DFT results

Formula  System  Method  Remark  Thermochemical threshold at 0 K [eV]
gas-phase dissociative ionization e⁻ + SiMe3(NHSiMe3) → SiMe2(NHSiMe3) + CH3⁺ + 2 e⁻  -  r2SCAN-D4//ωB97X-D3(BJ)  not checked against measurements  13.75
gas-phase electron-impact dissociative ionization MgF(NH₂) + e⁻ → F⁺ + Mg(NH₂) + 2e⁻  -  ωB97M-V//ωB97X-D3(BJ)  not checked against measurements  23.56
the gas-phase dissociative ionization e⁻ + SiH2FBr → SiH2Br⁺ + F + 2 e⁻  -  CCSD(T)//ωB97X-D3(BJ)  not checked against measurements  14.31
gas-phase ion-pair formation e⁻ + Ru(allyl)I(CO) → Ru(allyl)I⁻ + CO⁺ + e⁻  -  r2SCAN-D4//ωB97X-D3(BJ)  not checked against measurements  14.45
the gas-phase dissociative ionization e⁻ + GeCpMe3 → GeMe3⁺ + Cp + 2 e⁻  -  PBE0-D3(BJ)//ωB97X-D3(BJ)  not checked against measurements  8.97
gas-phase dissociative ionization e⁻ + Ru(allyl)(CO)3 → Ru(allyl)(CO)2 + CO⁺ + 2 e⁻  -  B2GP-PLYP-D3(BJ)//ωB97X-D3(BJ)  not checked against measurements  15.34
gas-phase dissociative electron attachment e⁻ + SiMeI2 → SiMeI + I⁻  -  CCSD(T)//ωB97X-D3(BJ)  not checked against measurements  -1.10
formation of the ClOF⁺/O⁻ ion pair in electron collisions with free ClO₂F molecules  -  r2SCAN-D4//ωB97X-D3(BJ)  not checked against measurements  12.37
dissociative electron attachment to gas-phase SiF₂(OH) producing SiF₂⁻ and OH  -  CCSD(T)//ωB97X-D3(BJ)  not checked against measurements  3.15
the gas-phase ion-pair formation e⁻ + CF3CHFCHF2 → CHF2CHCF3⁺ (rearranged) + F⁻ + e⁻  parent molecule: 1,1,1,2,3,3-hexafluoropropane  ωB97M-V//ωB97X-D3(BJ)  not checked against measurements  10.36
dissociative electron attachment to gas-phase AgCl(NH₃) producing AgCl⁻ and NH₃  -  CCSD(T)//ωB97X-D3(BJ)  not checked against measurements  -0.24
Co(CO)₂⁺ formation from gas-phase CoI(CO)₂ (e⁻ + CoI(CO)₂ → Co(CO)₂⁺ + I + 2e⁻)  -  CCSD(T)//ωB97X-D3(BJ)  not checked against measurements  9.65
the gas-phase dissociative electron attachment e⁻ + Ga(allyl)Me → Ga(allyl) + CH3⁻  -  ωB97M-V//ωB97X-D3(BJ)  not checked against measurements  1.10
the gas-phase dissociative ionization e⁻ + RuF(CO) → RuF + CO⁺ + 2 e⁻  -  PBE0-D3(BJ)//ωB97X-D3(BJ)  not checked against measurements  16.16
gas-phase dissociative electron attachment e⁻ + TiCl3(NHMe) → TiCl2(NHMe)⁻ + Cl  -  r2SCAN-D4//ωB97X-D3(BJ)  not checked against measurements  3.38
gas-phase electron-impact dissociative ionization Ge(O)H + e⁻ → O⁺ + GeH + 2e⁻  -  CCSD(T)//ωB97X-D3(BJ)  not checked against measurements  18.07
dissociative attachment of an electron to an isolated AlCl₃(thf) molecule to give atomic chlorine and an AlCl₂(thf)⁻ anion made up of loosely bound fragments  thf: tetrahydrofuran  PBE0-D3(BJ)//ωB97X-D3(BJ)  not checked against measurements  3.83
the gas-phase ion-pair formation e⁻ + Si(NEt2)(OMe)2 → Si(NEt2)(OMe)⁺ + OCH3⁻ + e⁻  -  PBE0-D3(BJ)//ωB97X-D3(BJ)  not checked against measurements  9.00
gas-phase dissociative ionization e⁻ + WO(NMe2) → W(NMe2)⁺ + O + 2 e⁻  -  CCSD(T)//ωB97X-D3(BJ)  not checked against measurements  13.76
dissociative attachment process e + Al(GeH₃)Cl₂ → Cl⁻ + Al(GeH₃)Cl in the gas phase  -  CCSD(T)//ωB97X-D3(BJ)  not checked against measurements  1.47
the gas-phase dissociative electron attachment e⁻ + ZrF3(OH) → ZrF3⁻ + OH  -  PBE0-D3(BJ)//ωB97X-D3(BJ)  not checked against measurements  4.49
IrF⁺ formation from gas-phase IrF₂ (e⁻ + IrF₂ → IrF⁺ + F + 2e⁻)  -  B2GP-PLYP-D3(BJ)//ωB97X-D3(BJ)  not checked against measurements  14.25
RuCl⁺ formation from gas-phase RuCl₂ (e⁻ + RuCl₂ → RuCl⁺ + Cl + 2e⁻)  -  CCSD(T)//ωB97X-D3(BJ)  not checked against measurements  12.17
the gas-phase dissociative electron attachment e⁻ + SiHClBr2 → SiHClBr + Br⁻  -  r2SCAN-D4//ωB97X-D3(BJ)  not checked against measurements  0.51
the gas-phase dissociative ionization e⁻ + SnH2(tBu) → SnH2⁺ (as loosely held pieces) + tBu + 2 e⁻  -  CCSD(T)//ωB97X-D3(BJ)  not checked against measurements  9.15
the gas-phase dissociative electron attachment e⁻ + nBu → CH3CH2CH2CH + H⁻  parent molecule: butyl radical  ωB97M-V//ωB97X-D3(BJ)  not checked against measurements; a ground state's spin is unsure  3.83
the gas-phase dissociative electron attachment e⁻ + BMe2(SMe) → BMe(SMe)⁻ + CH3  -  CCSD(T)//ωB97X-D3(BJ)  not checked against measurements  3.75
gas-phase dissociative ionization e⁻ + Si(NH2)(OMe) → Si(NH2)⁺ + OCH3 + 2 e⁻  -  CCSD(T)//ωB97X-D3(BJ)  not checked against measurements  11.47
gas-phase dissociative attachment (e + CH₂=CHCN → H + CH₂CCN⁻)  parent molecule: acrylonitrile  CCSD(T)//ωB97X-D3(BJ)  not checked against measurements  2.54
gas-phase dissociative electron attachment e⁻ + P(tBu)Cl2 → P(tBu)Cl⁻ + Cl  -  PBE0-D3(BJ)//ωB97X-D3(BJ)  not checked against measurements  2.31
gas-phase ion-pair formation e⁻ + CoMe(CO)2 → Co(CO)2⁺ + CH3⁻ + e⁻  -  r2SCAN-D4//ωB97X-D3(BJ)  not checked against measurements  9.25
the gas-phase ion-pair formation e⁻ + SiH2(NMe3) → SiH2⁻ + NMe3⁺ + e⁻  -  PBE0-D3(BJ)//ωB97X-D3(BJ)  not checked against measurements  7.78